Calculated properties

- amorphous Ga-Zn oxide (Ga:Zn = 2:1), O atom (bonded to 2 Ga and 1 Zn; 3.22 Å from the defect) at an O vacancy (charge 0; the missing O was bonded to 3 Ga; nearest metals Ga at 1.4 Å, Ga at 1.6 Å, Ga at 2.0 Å, Zn at 3.4 Å and Ga at 3.5 Å): LAK on r2SCAN geometries (remark: such values missed their lab check; a learned potential made the glass) quadrupole coupling C_Q of ¹⁷O -4.54 MHz
- amorphous indium zinc oxide with an atomic In:Zn ratio of 1:2, O atom (bonded to 3 In and 1 Zn; to 3 In without the defect; 3.51 Å from the defect) at interstitial H (charge +1; as a hydroxyl; nearest metals Zn at 2.3 Å, In at 2.5 Å, In at 2.6 Å, In at 2.8 Å and In at 2.9 Å): LAK on r2SCAN geometries (remark: such values missed their lab check; a learned potential made the glass) quadrupole coupling C_Q of ¹⁷O 3.40 MHz
- amorphous multicomponent oxide with In, Ga and Zn cations in a mole ratio of 10:1:1, O atom (bonded to 4 In; 3.36 Å from the defect) at an O vacancy holding two H (charge +2; as one H on metal and a hydroxyl; the missing O was bonded to 2 Ga and 1 Zn; nearest metals Ga at 1.8 Å, Zn at 1.9 Å, Ga at 2.8 Å, Ga at 3.2 Å and In at 3.5 Å): LAK on r2SCAN geometries (remark: such values missed their lab check; a learned potential made the glass; the sign means little, as η is near 1) quadrupole coupling C_Q of ¹⁷O 1.48 MHz
- amorphous gallium zinc oxide with an atomic Ga:Zn ratio of 5:1, O atom (bonded to 4 Ga; 2.76 Å from the defect) at interstitial H (charge +1; as a hydroxyl; nearest metals Ga at 2.3 Å, Ga at 2.4 Å, Ga at 2.5 Å, Ga at 2.6 Å and Ga at 3.4 Å): HSE06 on r2SCAN geometries (remark: such values missed their lab check; a learned potential made the glass; includes a lasting rearrangement of the glass) quadrupole coupling C_Q of ¹⁷O 2.12 MHz
- amorphous gallium zinc oxide with an atomic Ga:Zn ratio of 1:5, O atom (bonded to 1 Ga and 3 Zn; 2.85 Å from the defect) at interstitial H (charge -1; as H on metal; nearest metals Zn at 1.6 Å, Ga at 2.6 Å, Zn at 2.7 Å, Zn at 3.0 Å and Ga at 3.0 Å): LAK on r2SCAN geometries (remark: such values missed their lab check; a learned potential made the glass; usually not the lowest form at this charge; includes a lasting rearrangement of the glass) quadrupole coupling C_Q of ¹⁷O 2.82 MHz
- amorphous indium gallium oxide with an atomic In:Ga ratio of 1:2, O atom (bonded to 2 In and 1 Ga; 3.37 Å from the defect) at interstitial H (charge -1; as a hydroxyl; nearest metals Ga at 2.4 Å, Ga at 2.5 Å, Ga at 2.6 Å, Ga at 2.6 Å and In at 2.8 Å): HSE06 on r2SCAN geometries (remark: such values missed their lab check; a learned potential made the glass; metals trap two of the electrons, and in HSE06 such forms are almost never as stable as charge +1; includes a lasting rearrangement of the glass) quadrupole coupling C_Q of ¹⁷O 4.06 MHz
- amorphous gallium zinc oxide with an atomic Ga:Zn ratio of 1:1, O atom (bonded to 1 Ga and 2 Zn; 3.08 Å from the defect) at interstitial H (charge -1; as H on metal; nearest metals Zn at 1.7 Å, Zn at 1.7 Å, Zn at 3.2 Å, Ga at 3.3 Å and Ga at 3.3 Å): LAK on r2SCAN geometries (remark: such values missed their lab check; a learned potential made the glass; usually not the lowest form at this charge) quadrupole coupling C_Q of ¹⁷O 4.97 MHz
- amorphous multicomponent oxide with In, Ga and Zn cations in a mole ratio of 2:3:1, O atom (bonded to 1 In, 1 Ga and 1 Zn; 2.38 Å from the defect) at an O vacancy with one H 2.5 Å away (charge -1; as H on metal; the missing O was bonded to 2 In, 1 Ga and 1 Zn; the metals nearest to the vacant site are In at 1.6 Å, Ga at 1.7 Å, Zn at 2.3 Å, In at 2.6 Å and In at 3.5 Å): LAK on r2SCAN geometries (remark: such values missed their lab check; a learned potential made the glass; metals trap two of the electrons, and in HSE06 such forms are almost never as stable as charge +1) quadrupole coupling C_Q of ¹⁷O 4.78 MHz
- amorphous indium zinc oxide with an atomic In:Zn ratio of 1:1, O atom (bonded to 1 In and 3 Zn at 1.91 to 2.21 Å), quenched sample no. 5, free of defects: r²SCAN (remark: such values missed their lab check; a learned potential made the glass) quadrupole coupling C_Q of ¹⁷O 2.06 MHz, field-gradient asymmetry η 0.85
- InGaZnO4 with an amorphous structure, O atom (bonded to 1 In, 2 Ga and 1 Zn; 2.47 Å from the defect) at an O vacancy with one H 2.6 Å away (charge -1; as H on metal; the missing O was bonded to 1 In, 1 Ga and 1 Zn; the metals nearest to the vacant site are In at 1.5 Å, Ga at 1.6 Å, Ga at 2.6 Å, Ga at 3.5 Å and Ga at 3.6 Å): HSE06 on r2SCAN geometries (remark: such values missed their lab check; a learned potential made the glass; the structure isn't a minimum in HSE06; metals trap two of the electrons, and in HSE06 such forms are almost never as stable as charge +1) quadrupole coupling C_Q of ¹⁷O 1.82 MHz
- amorphous In-Ga-Zn oxide (In:Ga:Zn = 3:1:2), O atom (of a hydroxyl; neighbours Zn at 1.89 Å (which has 4 O), Zn at 1.97 Å (5 O); H at 0.968 Å; 0.97 Å from the defect) at interstitial H (charge -1; as a hydroxyl; nearest metals Zn at 2.4 Å, Zn at 2.5 Å, Ga at 2.9 Å, Ga at 3.2 Å and In at 3.3 Å): r²SCAN (remark: such values missed their lab check; a learned potential made the glass; it may ionize in a larger cell; metals trap two of the electrons, and in HSE06 such forms are almost never as stable as charge +1; includes a lasting rearrangement of the glass; the sign means little, as η is near 1) quadrupole coupling C_Q of ¹⁷O 6.83 MHz, field-gradient asymmetry η 0.95
- amorphous multicomponent oxide with In, Ga and Zn cations in a mole ratio of 3:2:1, O atom (bonded to 3 In and 1 Ga at 1.79 to 2.59 Å), quenched sample no. 4, free of defects: r²SCAN (remark: such values missed their lab check; a learned potential made the glass) quadrupole coupling C_Q of ¹⁷O -3.16 MHz, field-gradient asymmetry η 0.77